Computed values

Calculations on tetragonal UNiAs2 in P4/nmm with r2SCAN meta-GGA (remark: not the ground state) yield a density of states within about 0.2 eV of the Fermi level of 0.757 states/eV per atom, a spin polarisation near the Fermi level of 71.43 % and a largest spin moment on one atom of 1.885 μB.